First-principles data

With r2SCAN, we obtain for RbLuSe2 [R-3m] a formation energy of -2.0 eV atom⁻¹.
Calculations on Cs3Au3Se4 [C2/m] with HSE06 yield a calculated E_g of 1.5 eV.
Calculations on Ho2AlGe2 [Immm] with r2SCAN yield a D_calc of 7.99 g/cm3, an energy relative to competing phases of 8 meV atom⁻¹ and a DOS(E_F) of 0.49 per eV per atom.
With HSE06, we obtain for PbBi2OS3 [P4/nmm] a calculated E_g of 0.4 eV.